DFT results

r2SCAN+rVV10 predicts that polar o-ZrO2 with 3.12% of the cations replaced by Mg and 1.56% of the O sites left vacant as compensation ((111) film at -2% biaxial strain, one quasi-random Zr31MgO63 cell, uniform polarization reversal with oxygen crossing the cation planes, through Pbcm) has a transition-state cell volume normalised by the number of cation sites of 32.64 Å3 and a calculated band gap (at the transition state) of 3.84 eV.
r2SCAN+rVV10 predicts that non-ferroelectric orthorhombic Hf0.5Zr0.5O2 with Pbcn symmetry (clamped to the polar phase's (001) plane at -1% biaxial strain, in its own lowest orientation, one quasi-random Hf16Zr16O64 cell) has a volume/cation of 36.71 Å3 and a σ_in-plane, mean (+ tensile, − compressive) of 1.0 GPa.
r2SCAN+rVV10 predicts that Sc-alloyed layered hexagonal GaN (buckling fixed at zero) with an overall Sc cation fraction of 41.7% and doped and undoped layers alternating along the c axis (stress-free, Ga28Sc20N48 cell) has a volume/cation of 23.83 Å3 and a ratio of lattice constants c/a of 1.278.
r2SCAN+rVV10 predicts that Zn-doped wurtzite AlN with 18.8% cation substitution and compensating N vacancies on 6.25% of N sites (stress-free, one quasi-random Al39Zn9N45 cell) has a volume/cation of 21.62 Å3, a ratio of lattice constants c/a of 1.597 and an average internal parameter u of 0.3875.
r2SCAN+rVV10 predicts that HfO2 (polar orthorhombic, Pca2_1) co-doped with Al on 6.25% and Y on 6.25% of cation sites, with charge-compensating vacancies on 3.12% of the O sublattice (stress-free, one quasi-random Hf28Al2Y2O62 cell, lowest unconstrained path found for polarization reversal in 32 formula units) (remark: the polar phase is strongly distorted) has a transition-state cell volume normalised by the number of cation sites of 33.28 Å3 and a calculated band gap (at the transition state) of 4.22 eV.
r2SCAN+rVV10 predicts that gadolinium-doped wurtzite AlN (8.33% of cation sites) ((0001) film at -1% biaxial strain, one quasi-random Al44Gd4N48 cell, uniform polarization reversal through the layered hexagonal structure) (remark: 4f levels left out) has a transition-state cell volume normalised by the number of cation sites of 19.74 Å3, a c/a ratio at the transition state of 1.477 and a calculated band gap (at the transition state) of 2.96 eV.
r2SCAN+rVV10 gives HfO2 with tungsten on 12.5% of its cation sites and charge-compensating vacancies on 6.25% of its cation sites, in the polar orthorhombic Pca2_1 phase (stress-free, one quasi-random Hf26W4O64 cell, uniform polarization reversal through the tetragonal structure) (remark: the tetragonal structure is distorted) a transition-state cell volume normalised by the number of cation sites of 33.60 Å3 and a calculated band gap (at the transition state) of 1.83 eV.
r2SCAN+rVV10 predicts that Hf0.5Zr0.5O2 (polar orthorhombic, Pca2_1) co-doped with Ga on 3.12% and Sc on 3.12% of cation sites, with charge-compensating vacancies on 1.56% of the O sublattice (stress-free, one quasi-random Hf15Zr15GaScO63 cell, uniform polarization reversal through the tetragonal structure) has a transition-state cell volume normalised by the number of cation sites of 33.52 Å3 and a calculated band gap (at the transition state) of 4.09 eV.
r2SCAN+rVV10 predicts that O-deficient orthorhombic Pca2_1 Hf0.75Zr0.25O2 with uncompensated vacancies on 3.12% of the O sites (stress-free, one quasi-random Hf24Zr8O62 cell, uniform polarization reversal through the tetragonal structure) has a transition-state cell volume normalised by the number of cation sites of 33.24 Å3 and a calculated band gap (at the transition state) of 1.61 eV.
r2SCAN+rVV10 predicts that non-polar orthorhombic (Pbcn) Hf0.5Zr0.5O2 with Al on 3.12% of the cation sites and Ta on 3.12% of the cation sites (stress-free, one quasi-random Hf15Zr15AlTaO64 cell) has a volume/cation of 36.15 Å3.
r2SCAN+rVV10 predicts that polar orthorhombic (Pca21) ZrO2 with Ba on 3.12% of the cation sites and compensating vacancies on 1.56% of the O sites ((001) film at 0% biaxial strain, one quasi-random Zr31BaO63 cell, uniform polarization reversal with the polar and spacer layers swapping roles) has a transition-state cell volume normalised by the number of cation sites of 34.36 Å3 and a calculated band gap (at the transition state) of 4.28 eV.
r2SCAN+rVV10 gives cerium-doped ZrO2 in the polar Pca2_1 phase, Ce on 6.25% of cation sites (stress-free, one quasi-random Zr30Ce2O64 cell, uniform polarization reversal through the tetragonal structure) a transition-state cell volume normalised by the number of cation sites of 34.41 Å3 and a calculated band gap (at the transition state) of 2.58 eV.